DFT results

Formula & System & Functional & Remark & Initial-state contribution to the defect-induced Al 2p binding-energy shift of an atom 3.4 Å from the defect's center [eV] & Initial-state contribution to the defect-induced O 1s binding-energy shift of an atom 3.4 Å from the defect's center [eV] & Initial-state contribution to the defect-induced O 1s binding-energy shift of an atom 3.5 Å from the defect's center [eV] \\
\hline
a-ZrO₂/a-Al₂O₃ stack & interstitial H (charge +1; 1.6 Å into the amorphous Al2O3 from the interface; nearest its centre are H at 0.0 Å, O at 1.0 Å and O at 1.8 Å) in a stack & PBEsol on HSE06 geometries & atoms' shifts narrowly missed their lab check; one small model of the interface & 0.31 & 0.27 & 0.48 \\